First-principles data

Crystal  Space group  System  Method  Remark  Result
wurtzite Al0.67Sc0.33N with Mg on 12.5% of the cation sites and compensating vacancies on 4.17% of the N sites  -  stress-free, one quasi-random Al26Sc16Mg6N46 cell  r²SCAN+rVV10  -  average QTAIM atomic charge of Al 2.49 e; average QTAIM atomic charge of Sc 1.87 e; average QTAIM atomic charge of Mg 1.68 e; average QTAIM atomic charge of N -2.28 e
free-standing Hf₀.₅Zr₀.₅O₂ slab (parent phase: monoclinic P21/c, orientation: (001), cation layers: 6)  -  alternating Hf/Zr layers, coverage of 4 H₂O per 27 Å² surface cell on each side  r²SCAN+rVV10  not checked against measurements; some molecules are loosely bound and turn easily; sensitive to the arrangement of H  average net cation charge from Bader analysis in cation layer 1, counted from the termination with the higher vacuum level 2.67 e; average net cation charge from Bader analysis in cation layer 2, counted from the termination with the higher vacuum level 2.66 e; average net cation charge from Bader analysis in cation layer 3, counted from the termination with the higher vacuum level 2.66 e; average net cation charge from Bader analysis in cation layer 4, counted from the termination with the higher vacuum level 2.66 e; average net cation charge from Bader analysis in cation layer 5, counted from the termination with the higher vacuum level 2.67 e; average net cation charge from Bader analysis in cation layer 6, counted from the termination with the higher vacuum level 2.68 e
HfO₂:Mg (Pca2₁, 3.12% cation-site substitution, 1.56% of O sites vacant for charge balance)  -  film orientation (001), biaxial strain 0%, one Hf₃₁MgO₆₃ SQS, switching path: uniform, via Pbcm, oxygen through the cation planes  r2SCAN  not checked against measurements  energy barrier for polarization reversal 173.7 meV per formula unit; E_reversed − E_initial (dopants fixed in place) 0.0 meV per formula unit; P_sp (half the switching charge along c) 68.0 μC cm⁻²
free pair of neutral boron and aluminum atoms  -  in the lowest electronic state located  scalar-relativistic r²SCAN  -  HOMO energy at 0.3 Å -5.53 eV; HOMO energy at 0.35 Å -5.45 eV; HOMO energy at 0.4 Å -5.49 eV; HOMO energy at 0.45 Å -5.61 eV; HOMO energy at 0.5 Å -5.77 eV; HOMO energy at 0.6 Å -6.18 eV
amorphous Al2O3 between TiN(001) electrodes  -  Al atom (bonded to 4 O at 1.73 to 1.80 Å; 2.7 Å into the amorphous Al2O3 from the electrode's outer plane) in a stack  r²SCAN ΔSCF  atoms' shifts narrowly missed their lab check; one small model of the interface; the stack has a lower, rebuilt form; the oxide's binding energies are probably too high  Al 2p CEBE (zero at E_F, scale calibrated to one measured line) 75.28 eV
Q³ α-cristobalite SiO₂(101) surface (4.9 SiOH nm⁻²)  -  gain peak (mostly the O-H stretch of hydrogen-bonded OH bonded to Si) in the infrared difference spectrum (after less before, reacting groups only, field normal to the surface, 20 cm-1 line width) of the step O-H* + RuCp2 → O-Ru(C5H5)* + CpH, supercell cross-section 1.6 nm²  r²SCAN+rVV10  such values missed their lab check in r2SCAN+rVV10; the product may have lower forms  harmonic frequency ω 3530 cm-1
Co(0001) (clean surface)  -  ordered monolayer of the phosphonic acid C12H27O3P (R-PO(OH)2 → RPO3* + H2, R = dodecyl), 4.76 molecules/nm², 1 per cell  optB88-vdW on rev-vdW-DF2 geometries  not checked against measurements  grafting energy per molecule from the vapour onto the ungrafted surface (favourable when negative) -2.92 eV
gas-phase reaction Si(CH3)3(OCH3) + Si(OH)(OSiH3)3 → Si(CH3)3(OSi(OSiH3)3) + CH3OH  -  second reactant: a molecular model of a lone silanol; surface modeled: silica  ωB97M-V//ωB97X-D3(BJ)  not checked against measurements  ΔH_rxn at 298 K -25.6 kJ mol⁻¹; reaction Gibbs free energy (T = 100 °C, p = 1 bar) -11.9 kJ mol⁻¹; reaction Gibbs free energy (T = 200 °C, p = 1 bar) -7.8 kJ mol⁻¹; reaction Gibbs free energy (T = 300 °C, p = 1 bar) -3.6 kJ mol⁻¹; reaction Gibbs free energy (T = 400 °C, p = 1 bar) 0.6 kJ mol⁻¹
Ge(001)-2×1, otherwise covered with H, at −3.0% in-plane strain  -  reaction Cl* + H* → HCl(g) (recombinative desorption) with one atom from each of two neighbouring top atoms that aren't dimerised (GeH-Cl and GeH-H), periodic surface cell, 2.41 nm²  r²SCAN+rVV10  -  zero-point energy correction to the activation energy -0.13 eV; zero-point correction to ΔE_rxn, to the separated products -0.06 eV
zincblende indium monophosphide  -  Cd_In, defect charge of -1  PBEsol  -  Cd self-force constant (same in all directions) 6.2 eV/Å²
aqueous [Ta(C4H5NO4)(OH)3]  -  distorted octahedral, singlet, ligand bound by 1 amine N and 2 carboxyl O; ligand, in any protonation state: iminodiacetate  B3LYP-D4/C-PCM with no outer waters  -  distance from the most positive H to its bonded O atom 0.968 Å; ZPVE 365.8 kJ mol⁻¹; coordination number of Ta 6
CuBe  Pm-3m  -  RPBE + Boltzmann transport  the same calculation in r2SCAN missed its lab check  phonon-limited electrical resistivity at 295 K 4.40 μΩ-cm; phonon-limited electrical resistivity at 373 K 5.89 μΩ-cm; phonon-limited electrical resistivity at 673 K 11.3 μΩ-cm
zincblende carborundum  -  Cr_Si, 1×10²⁰ cm⁻³ of defects in the +2 charge state, neglecting phonon-carrier scattering  HSE06 (partly with r²SCAN force constants) + T-matrix and Boltzmann transport  the same calculation in r2SCAN missed its lab check on dopants that give free carriers; the defect's scattering is probably a little low; may not be converged in the phonon mesh; from a small supercell, whose images affect the defect strongly  lattice thermal conductivity at 300 K with a boundary scattering length of 20 nm 30.6 W/mK; lattice thermal conductivity at 300 K with a boundary scattering length of 100 nm 69.7 W/mK; lattice thermal conductivity at 300 K with a boundary scattering length of 1000 nm 138 W/mK
RuH(PF₃) adsorbed on the Al-terminated RuAl(100) surface  -  -  r²SCAN+rVV10//rev-vdW-DF2  the same calculation in rev-vdW-DF2 missed its lab check  formation energy (reference phases: Ru(s), HF(g), PH₃(g), H₂(g)) -2.55 eV
a Ge dangling bond (backed by two Ge and one O) with added H near the interface of SiO2 on Ge(001)  -  0.6 Å into the Ge from interface 1  HSE06  one site in one model; a lower structure may be missing; not checked against measurements  energy released on binding a free H atom, with the defect in charge state 0 both before and after 3.13 eV; binding energy relative to an isolated H atom with the Fermi level at the Ge valence band maximum (positive = bound) 3.00 eV; H binding energy with respect to the isolated atom, Fermi energy at the centre of the Ge band gap (positive if binding is favourable) 2.83 eV; H detachment energy to a free atom (electron chemical potential at the Ge conduction band bottom, positive if bound) 2.50 eV
bare (0001) face of ruthenium  -  NH3 adsorbed on a full inhibitor layer of (dimethylamino)trimethylsilane (bound by SiMe3(NMe2) → SiC5H14N* + ½ H2; 1.9 per nm²), simulation cell cross-section 1.57 nm²  optB88-vdW//r²SCAN+rVV10  r2SCAN+rVV10 missed its lab check on layers' densities and losses  E_ads of the molecule (negative = bound) -0.72 eV